Simulation summary

transition state of the gas-phase silylation Co(Me-amd)2 + SiH4 → Co(Me-amd)(SiH3) + HMe-amd, quartet path; HMe-amd: N,N'-dimethylacetamidine, Me-amd: N,N'-dimethylacetamidinate; ωB97X-D3(BJ); bond-breaking Co···N distance 1.98 Å; Mayer bond order of the breaking Co–N bond 0.68; bond-breaking H···Si distance 1.79 Å; Mayer bond order of the breaking H–Si bond 0.48; Co-Si distance (forming bond) 2.55 Å; Co–Si Mayer bond order (forming bond) 0.48